First-principles data

crystal & symmetry & case & method & remark & acceptor ionization energy (0/1-) [eV] & acceptor level (0/1-) below E$_c$ [eV] & double acceptor level (1-/2-) above E$_v$ [eV] & double acceptor level (1-/2-) below E$_c$ [eV] \\
\hline
ordered Ga$_{0.25}$Al$_{0.75}$P & P$\bar{4}$3m & Cu$_{\mathrm{Ga}}$, ordered alloy & DD-RSH-CAM & less sure for a partly filled d or f shell; this method missed its lab check & 0.44 & 2.02 & 1.84 & 0.62 \\